[PW91] Ti3Cu2Al (space group Pmmn): formation enthalpy = -0.21 eV/atom